Calculated properties

r2SCAN+rVV10//rev-vdW-DF2 gives an N,N'-dimethylacetamidinate (Me-amd) adlayer on Al/Sc-terminated Al3Sc(111) (2.03 nm² cell, Me-amd: N,N'-dimethylacetamidinate) (remark: not checked against measurements) an average formation energy ΔE_form per adsorbed species at 3.4 adsorbates/nm², with gaseous CH4, NH3 and H2 as references of 3.72 eV and an average formation energy ΔE_form per adsorbed species at 3.9 adsorbates/nm², with gaseous CH4, NH3 and H2 as references of 4.05 eV.
rev-vdW-DF2 predicts that an adlayer of atomic Mo on Si-terminated Mo3Si(110) (1.35 nm² cell) (remark: not checked against measurements) has a ΔE_f per adsorbate at 0.7 nm^-2 vs. Mo(s), mean of 1.19 eV and a ΔE_f per adsorbate at 17.7 nm^-2 vs. Mo(s), mean of 0.39 eV.
optB88-vdW//rev-vdW-DF2 predicts that an adlayer of Me-amd on Ni-terminated δ-Ni2Si(100) (axes b < a < c) (1.05 nm² cell, Me-amd: N,N'-dimethylacetamidinate) (remark: not checked against measurements) has an average formation energy ΔE_form per adsorbed species at 1.0 adsorbates/nm², with gaseous CH4, NH3 and H2 as references of 2.79 eV, an average formation energy ΔE_form per adsorbed species at 1.9 adsorbates/nm², with gaseous CH4, NH3 and H2 as references of 2.74 eV, an average formation energy ΔE_form per adsorbed species at 2.9 adsorbates/nm², with gaseous CH4, NH3 and H2 as references of 2.72 eV and an average formation energy ΔE_form per adsorbed species at 3.8 adsorbates/nm², with gaseous CH4, NH3 and H2 as references of 2.89 eV.
r2SCAN+rVV10//rev-vdW-DF2 gives an overlayer of C2H5 on Al-terminated RuAl(100) (slab area 1.07 × 10⁻¹⁴ cm² per cell) (remark: not checked against measurements) an adlayer formation energy per adsorbate at 8.4/nm², with gaseous CH4 and H2 as reference states of 1.51 eV and an adlayer formation energy per adsorbate at 9.3/nm², with gaseous CH4 and H2 as reference states of 1.75 eV.
optB88-vdW//rev-vdW-DF2 predicts that an adlayer of atomic F on Ru/Si-terminated CsCl-type RuSi(110) (0.97 nm² cell) (remark: not checked against measurements; the surface itself rearranges; at best metastable in rev-vdW-DF2; lies above a mixture of thinner and denser layers in rev-vdW-DF2; may be far too high, as forms that rebuild the surface were set aside) has an E_form per adsorbate (mean, 14.4 nm⁻², F2(g) reference) of -3.29 eV and an E_form per adsorbate (mean, 15.4 nm⁻², F2(g) reference) of -3.33 eV.
optB88-vdW//rev-vdW-DF2 predicts that OH adlayer/MoSi2(10-11) (hexagonal phase, Si-terminated) (slab area 1.07 × 10⁻¹⁴ cm² per cell) (remark: not checked against measurements; the surface itself rearranges; a forced packing, past saturation) has an adlayer formation energy per adsorbate at 17.8/nm², with gaseous H2O and H2 as reference states of -0.80 eV.
optB88-vdW//rev-vdW-DF2 gives an adlayer of SiH3 on Si-terminated NbSi2(10-12) (1.53 nm² cell) (remark: not checked against measurements) an adlayer formation energy per adsorbate at 0.7/nm², with gaseous SiH4 and H2 as reference states of -0.76 eV, an adlayer formation energy per adsorbate at 2.6/nm², with gaseous SiH4 and H2 as reference states of -0.85 eV, an adlayer formation energy per adsorbate at 3.9/nm², with gaseous SiH4 and H2 as reference states of -0.80 eV, an adlayer formation energy per adsorbate at 5.2/nm², with gaseous SiH4 and H2 as reference states of -0.76 eV, an adlayer formation energy per adsorbate at 6.5/nm², with gaseous SiH4 and H2 as reference states of -0.63 eV and an adlayer formation energy per adsorbate at 7.8/nm², with gaseous SiH4 and H2 as reference states of -0.48 eV.
r2SCAN+rVV10//rev-vdW-DF2 gives N(CH3)2(ads) on HfN(100), mixed Hf–N termination (slab area 1.03 × 10⁻¹⁴ cm² per cell) (remark: not checked against measurements; a forced packing, past saturation; the program warned about an electronic state) an average formation energy ΔE_form per adsorbed species at 6.8 adsorbates/nm², with gaseous CH4, NH3 and H2 as references of 1.38 eV and an average formation energy ΔE_form per adsorbed species at 7.8 adsorbates/nm², with gaseous CH4, NH3 and H2 as references of 2.16 eV.
rev-vdW-DF2 predicts that an acetylacetonate (acac) adlayer on Ir(211) (1.09 nm² cell, acac: acetylacetonate) (remark: not checked against measurements) has an average formation energy ΔE_form per adsorbed species at 0.9 adsorbates/nm², with gaseous CH4, H2O and H2 as references of 3.18 eV, an average formation energy ΔE_form per adsorbed species at 1.8 adsorbates/nm², with gaseous CH4, H2O and H2 as references of 3.24 eV, an average formation energy ΔE_form per adsorbed species at 2.7 adsorbates/nm², with gaseous CH4, H2O and H2 as references of 3.60 eV and an average formation energy ΔE_form per adsorbed species at 3.7 adsorbates/nm², with gaseous CH4, H2O and H2 as references of 4.20 eV.
r2SCAN+rVV10//rev-vdW-DF2 gives an overlayer of (CH3)3CN on Si-terminated TaSi2(10-12) (slab area 2.04 × 10⁻¹⁴ cm² per cell) (remark: not checked against measurements) an average formation energy ΔE_form per adsorbed species at 3.9 adsorbates/nm², with gaseous CH4, NH3 and H2 as references of 2.46 eV.
rev-vdW-DF2 gives CH overlayer on Mo(321) (slab area 1.11 × 10⁻¹⁴ cm² per cell) (remark: the surface itself rearranges) an adlayer formation energy per adsorbate at 9.0/nm², with gaseous CH4 and H2 as reference states of 0.44 eV, an adlayer formation energy per adsorbate at 10.8/nm², with gaseous CH4 and H2 as reference states of 0.45 eV and an adlayer formation energy per adsorbate at 12.6/nm², with gaseous CH4 and H2 as reference states of 0.77 eV.
optB88-vdW//rev-vdW-DF2 predicts that an adlayer of RuCp on Ru(10-15) (1.35 nm² cell) (remark: not checked against measurements; at best metastable in rev-vdW-DF2) has a mean formation energy per adsorbate at 3.7 per nm², against Ru(s), CH4(g) and H2(g) of 4.68 eV.
rev-vdW-DF2 gives an adlayer of atomic W on W(110) (1.14 nm² cell) (remark: not checked against measurements; a forced packing, past saturation) a ΔE_f per adsorbate at 15.8 nm^-2 vs. W(s), mean of 0.58 eV.
r2SCAN+rVV10//rev-vdW-DF2 predicts that atomic carbon adsorbed as a layer on Ni(111) (slab area 0.85 × 10⁻¹⁴ cm² per cell) (remark: not checked against measurements; the surface itself rearranges; lies above a mixture of thinner and denser layers in rev-vdW-DF2) has an adlayer formation energy per adsorbate at 7.1/nm², with gaseous CH4 and H2 as reference states of 1.94 eV.
RPBE//rev-vdW-DF2 gives the SiF-covered Si-terminated C49-TiSi2(021) surface (cell axes a < c < b) (slab area 1.36 × 10⁻¹⁴ cm² per cell) (remark: not checked against measurements; at best metastable in rev-vdW-DF2) an average formation energy ΔE_form per adsorbed species at 13.3 adsorbates/nm², with gaseous HF, SiH4 and H2 as references of -0.58 eV.
RPBE//rev-vdW-DF2 gives an adlayer of CN on Si-terminated MnP-type RhSi(011) (axes b < a < c) (1.58 nm² cell) (remark: not checked against measurements) an average formation energy ΔE_form per adsorbed species at 0.6 adsorbates/nm², with gaseous CH4, NH3 and H2 as references of 2.70 eV, an average formation energy ΔE_form per adsorbed species at 2.5 adsorbates/nm², with gaseous CH4, NH3 and H2 as references of 2.87 eV, an average formation energy ΔE_form per adsorbed species at 5.1 adsorbates/nm², with gaseous CH4, NH3 and H2 as references of 3.12 eV and an average formation energy ΔE_form per adsorbed species at 10.1 adsorbates/nm², with gaseous CH4, NH3 and H2 as references of 3.32 eV.
r2SCAN+rVV10//rev-vdW-DF2 gives C/NiAl(110) adlayer system with atomic C on the mixed Al/Ni termination (slab area 0.94 × 10⁻¹⁴ cm² per cell) (remark: not checked against measurements; the surface itself rearranges) an adlayer formation energy per adsorbate at 6.4/nm², with gaseous CH4 and H2 as reference states of 2.86 eV and an adlayer formation energy per adsorbate at 8.5/nm², with gaseous CH4 and H2 as reference states of 2.94 eV.
r2SCAN+rVV10//rev-vdW-DF2 predicts that an adlayer of SiH on Si-terminated ZrSi2(021) (axes c < a < b) (0.92 nm² cell) (remark: not checked against measurements; lies above a mixture of thinner and denser layers in rev-vdW-DF2) has an adlayer formation energy per adsorbate at 4.4/nm², with gaseous SiH4 and H2 as reference states of -0.52 eV.
RPBE//rev-vdW-DF2 predicts that Al(CH3) overlayer on Co(0001) (slab area 0.85 × 10⁻¹⁴ cm² per cell) (remark: not checked against measurements) has a mean formation energy per adsorbate at 1.2 per nm², against Al(s), CH4(g) and H2(g) of -0.26 eV, a mean formation energy per adsorbate at 3.5 per nm², against Al(s), CH4(g) and H2(g) of -0.26 eV, a mean formation energy per adsorbate at 4.7 per nm², against Al(s), CH4(g) and H2(g) of -0.25 eV, a mean formation energy per adsorbate at 5.9 per nm², against Al(s), CH4(g) and H2(g) of -0.21 eV, a mean formation energy per adsorbate at 7.1 per nm², against Al(s), CH4(g) and H2(g) of -0.16 eV and a mean formation energy per adsorbate at 8.2 per nm², against Al(s), CH4(g) and H2(g) of -0.04 eV.
rev-vdW-DF2 predicts that BH overlayer on Rh(211) (slab area 1.07 × 10⁻¹⁴ cm² per cell) has an adlayer formation energy per adsorbate at 0.9/nm², with gaseous BH3 and H2 as reference states of -2.41 eV, an adlayer formation energy per adsorbate at 3.7/nm², with gaseous BH3 and H2 as reference states of -2.30 eV, an adlayer formation energy per adsorbate at 5.6/nm², with gaseous BH3 and H2 as reference states of -2.25 eV, an adlayer formation energy per adsorbate at 11.2/nm², with gaseous BH3 and H2 as reference states of -2.04 eV, an adlayer formation energy per adsorbate at 16.9/nm², with gaseous BH3 and H2 as reference states of -1.87 eV and an adlayer formation energy per adsorbate at 18.7/nm², with gaseous BH3 and H2 as reference states of -1.79 eV.
r2SCAN+rVV10//rev-vdW-DF2 gives an adlayer of SiH3 on Si-terminated tetragonal WSi2(112) (1.24 nm² cell) (remark: not checked against measurements) an adlayer formation energy per adsorbate at 7.2/nm², with gaseous SiH4 and H2 as reference states of -0.52 eV and an adlayer formation energy per adsorbate at 9.6/nm², with gaseous SiH4 and H2 as reference states of -0.25 eV.
optB88-vdW//rev-vdW-DF2 gives an adlayer of MeCp on Sc/Si-terminated ScSi(010) (axes c < a < b) (slab area 1.16 × 10⁻¹⁴ cm² per cell) (remark: not checked against measurements) an adlayer formation energy per adsorbate at 0.9/nm², with gaseous CH4 and H2 as reference states of 4.16 eV, an adlayer formation energy per adsorbate at 1.7/nm², with gaseous CH4 and H2 as reference states of 4.11 eV, an adlayer formation energy per adsorbate at 2.6/nm², with gaseous CH4 and H2 as reference states of 4.36 eV, an adlayer formation energy per adsorbate at 3.4/nm², with gaseous CH4 and H2 as reference states of 4.71 eV and an adlayer formation energy per adsorbate at 4.3/nm², with gaseous CH4 and H2 as reference states of 5.13 eV.
rev-vdW-DF2 gives atomic chlorine adsorbed as a layer on Cu(111) (slab area 0.9 × 10⁻¹⁴ cm² per cell) (remark: at best metastable in rev-vdW-DF2; lies above a mixture of thinner and denser layers in rev-vdW-DF2) an E_form per adsorbate (mean, 11.1 nm⁻², Cl2(g) reference) of -1.21 eV.
rev-vdW-DF2 gives an overlayer of CH3C on Si-terminated CoSi2(111) (slab area 1.12 × 10⁻¹⁴ cm² per cell) (remark: not checked against measurements; the surface itself rearranges) an adlayer formation energy per adsorbate at 3.6/nm², with gaseous CH4 and H2 as reference states of 2.31 eV, an adlayer formation energy per adsorbate at 5.4/nm², with gaseous CH4 and H2 as reference states of 2.30 eV, an adlayer formation energy per adsorbate at 6.3/nm², with gaseous CH4 and H2 as reference states of 2.29 eV, an adlayer formation energy per adsorbate at 7.2/nm², with gaseous CH4 and H2 as reference states of 2.33 eV and an adlayer formation energy per adsorbate at 8.1/nm², with gaseous CH4 and H2 as reference states of 2.33 eV.